Computed values

lithium thallium oxide (LiTlO) [R-3m] | r2SCAN meta-GGA | volume 16 Å³ per atom
intermetallic TiNbCu [P4/nmm] | r2SCAN meta-GGA | formation energy -0.1 eV per atom
Eu2OCl2 [P-3m1] | DFT (PBE) | calculated band gap 0.0 eV
WMnP [Pnma], double counting: fixed, kelvin: 600 | PBEsol+DMFT at 600 K with a fixed double counting | magnetic ions' share of the states at the poorer edge of the gap by DMFT, taken as 0 if there is no gap or a wide band sets it 0.0 % | mean lasting moment of the Mn atoms by DMFT 0.8 μB